DFT results

| Compound | Symmetry | Theory | Net magnetic moment [μB/atom] |
|---|---|---|---|
| Sr2MgF6 | No. 15 | r²SCAN | 0.00 |